WAs2 (space group C2/m), Pt substituting for W, 8.33% Pt | DFT-PBEsol | DOS within ~0.4 eV of EF: 0.404 states/eV per atom
Ga6Al2NP7 (space group No. 6), neutral antisite Al on the P sublattice (Al_P) (site 3 of 7), vs. pure elements, 32 atoms/cell | DFT-PBEsol | defect formation enthalpy ΔHf: 3.13 eV
WTiMo2Se8 (space group Imm2) | DFT (LDA) | DOS within ~0.4 eV of EF: 0.352 states/eV per atom
γ-indium monoselenide (space group No. 160), Pt incorporated on the In sublattice (Pt_In) (site 2 of 2), 1 out of 14 | r2SCAN+rVV10 | a: 4.029 angstrom | unit-cell edge length c: 24.93 angstrom | average nearest-neighbor distance at the 4-coordinate dopant site: 2.486 angstrom | relative change in volume per atom: -1.099 %